## second transition state in the aqueous cleavage of the Ge-Ge bond of GeH(OH)2-GeH3 (a cluster model of germanium) by F⁻ with NH4⁺, 3 further explicit waters, etchant at 1 mol/L, its parts already together, direct path with no adduct; at this point: H transfer
B3LYP-D4/C-PCM results
interatomic distance r(Ge-Ge) for the bond to the departing group: 4.202 Å
magnitude of the imaginary vibrational frequency: 1378 1/cm

## the second transition state in the aqueous oxidation of the Ge-Ge bond of Ge(GeH3)2(OH)-GeH3 (a cluster model of germanium) by H2O2 with NH3, 3 further explicit waters, etchant at 1 mol/L, its parts already together, multistep oxidation; at this point: Ge-O forms, Ge-Ge breaks, O-O breaks and H transfer
B3LYP-D4/C-PCM results
interatomic distance r(Ge-Ge) for the bond to the departing group: 2.621 Å
magnitude of the imaginary vibrational frequency: 452 1/cm

## the second transition state in the aqueous cleavage of the Ge-Ge bond of Ge(OH)F2-GeH3 (a cluster model of germanium) by HF, 3 further explicit waters, etchant at 1 mol/L, associative path; at this point: Ge-Ge breaks and H transfer
B3LYP-D4/C-PCM results
interatomic distance r(Ge-Ge) for the bond to the departing group: 2.742 Å
magnitude of the imaginary vibrational frequency: 1032 1/cm

## second transition state in the aqueous cleavage of the Ge-Ge bond of Ge(GeH3)(OH)2-GeH3 (a cluster model of germanium) by F⁻, 2 further explicit waters, etchant at 1 mol/L, associative path; at this point: Ge-Ge breaks
B3LYP-D4/C-PCM results
interatomic distance r(Ge-Ge) for the bond to the departing group: 3.538 Å
magnitude of the imaginary vibrational frequency: 46 1/cm

## the second transition state in the aqueous cleavage of the Ge-Ge bond of Ge(SiH3)2(OH)-GeH3 (a cluster model of SiGe) by OH⁻, 3 further explicit waters, etchant at 1 mol/L, associative path; at this point: Ge-Ge breaks
B3LYP-D4/C-PCM results
interatomic distance r(Ge-Ge) for the bond to the departing group: 3.683 Å
magnitude of the imaginary vibrational frequency: 59 1/cm

## third intermediate in the aqueous cleavage of the Ge-Ge bond of Ge(OGeH3)3-GeH3 (a cluster model of germanium under its native oxide) by F⁻, 3 further explicit waters, etchant at 1 mol/L, associative path; at this point: with the bond broken and a new group on the center
B3LYP-D4/C-PCM results
interatomic distance r(Ge-Ge) for the bond to the departing group: 4.353 Å
length of the new Ge-F bond: 1.875 Å
angle subtended at the central atom by the added group and the leaving group: 136 °

## second intermediate in the aqueous cleavage of the Ge-Ge bond of GeH3-GeH3 (a cluster model of germanium) by F⁻ with NH4⁺, 3 further explicit waters, etchant at 1 mol/L, its parts already together, direct path with no adduct; at this point: with the bond broken and a new group on the center
B3LYP-D4/C-PCM results
interatomic distance r(Ge-Ge) for the bond to the departing group: 4.456 Å

## the intermediate in the aqueous cleavage of the Ge-Ge bond of Ge(OGeH3)(GeH3)2-GeH3 (a cluster model of germanium under its native oxide) by HF2⁻, 3 further explicit waters, etchant at 1 mol/L, direct path with no adduct; at this point: with the bond broken and a new group on the center
B3LYP-D4/C-PCM results
interatomic distance r(Ge-Ge) for the bond to the departing group: 3.886 Å
length of the new Ge-F bond: 1.859 Å
angle subtended at the central atom by the added group and the leaving group: 170 °

## second transition state in the aqueous cleavage of the Ge-Ge bond of GeH-Ge at a corner of a ten-atom cage cut from germanium and capped with H, as on a (111) face (a cluster model of germanium) by HF2⁻, 3 further explicit waters, etchant at 1 mol/L, direct path with no adduct; at this point: H transfer
B3LYP-D4/C-PCM results
interatomic distance r(Ge-Ge) for the bond to the departing group: 3.808 Å
magnitude of the imaginary vibrational frequency: 1230 1/cm

## first transition state in the aqueous oxidation of the Ge-Ge bond of Ge(OH)F2-GeH3 (a cluster model of germanium) by H2O2, 3 further explicit waters, etchant at 1 mol/L, multistep oxidation; at this point: Ge-O forms, Ge-Ge breaks and 2 H transfers
B3LYP-D4/C-PCM results
interatomic distance r(Ge-Ge) for the bond to the departing group: 2.902 Å
magnitude of the imaginary vibrational frequency: 404 1/cm

## intermediate in the aqueous cleavage of the Ge-Ge bond of Ge(GeH3)3-GeH3 (a cluster model of germanium) by water (helped by H3PO4), 3 further explicit waters, etchant at 1 mol/L, direct path with no adduct; at this point: with the bond broken and a new group on the center
B3LYP-D4/C-PCM results
interatomic distance r(Ge-Ge) for the bond to the departing group: 4.230 Å
length of the new Ge-O bond: 1.947 Å
angle subtended at the central atom by the added group and the leaving group: 46 °